| compound | symmetry | case | theory | remark | relaxation volume (charge 0) [Å³] | slope of the formation energy with tensile biaxial strain in the (001) plane (charge 0) [meV/%] | slope of the formation energy with tensile strain under uniaxial stress along [100] (charge 0) [meV/%] |
|---|---|---|---|---|---|---|---|
| monoclinic HfO2 | P2_1/c, monoclinic | vacant O site (Va_O), ground-state configuration in each charge state | r2SCAN | not checked against measurements | -1.5 | 3 | 3 |